Within r²SCAN+rVV10, Ni2Ir7 in P-31m, trigonal is found to have a volume of 13.4 Å³/atom.
Ti5Al2C3 in R-3m was studied in vdW-DF-C09, where its energy of formation equals -0.87 eV/atom.
CdBa2SeO6 in Fm-3m, cubic was studied in DFT-HSE06, where its calculated band gap equals 1.61 eV.
Within DFT-PBEsol, CoCu in Pmma, orthorhombic is found to have a lowest optical phonon at the zone centre (negative if imaginary) of 108.0 cm⁻¹.
Within DFT-PBEsol, CoPt2Cu2Al in Fmm2 is found to have a lattice constant a of 4.691 Å, a lattice constant b of 7.705 Å, a lattice constant c of 8.862 Å, a density of 12.51 g/cm³, a mean distance to the nearest neighbour of 2.408 Å and a shortest distance from Pt to its first shell of neighbours of 2.561 Å.
Within DD-RSH-CAM, W2MoSe6 in P-6m2 (at 0.5 GPa) is found to have a calculated smallest direct gap of 1.776 eV.
GaPt6W in P4/mmm, tetragonal was studied in MS2, where its volume equals 14.8 Å³/atom.
Within DFT-r2SCAN, In3AsSb2 in P-3m1, trigonal (33% unlike-species pairs, P3m1 ordering) (remark: doubtful: a label or description may not fit the structure that was computed) is found to have a density of states within about 0.4 eV of the Fermi level of 0.505 states/eV per atom and an energy relative to the P-3m1 order with 33% unlike pairs of -0.107 meV/atom.
Mg4ZnHgAs4 in P3m1 (-3% uniaxial strain along [0001]) was studied in DFT-r2SCAN, where its onset of strong absorption (10 per μm) equals 1.732 eV, its reflectance at 589 nm equals 41.02 %, its refractive index at 589 nm equals 4.233, its extinction coefficient at 589 nm equals 1.150, its refractive index at 193 nm equals 1.146 and its extinction coefficient at 193 nm equals 2.582.
Cr5Ge3C in P63/mcm, hexagonal (uniaxially strained by -3.6% along [0001]) was studied in PET-OMat-S (machine-learned potential), where its energy relative to the unstrained cell equals 12.68 meV/atom and its uniaxial stress, positive in tension equals -9.608 GPa.
ordered Rb0.75K0.25Na0.5Li0.5Te in Fmm2, orthorhombic was studied in B3LYP, where its calculated band gap equals 3.38 eV.
Pt7Co in Fm-3m, cubic was studied in DFT-HSE06, where its spin polarisation near the Fermi level equals -13.02 % and its largest spin moment on one atom equals 2.518 μB.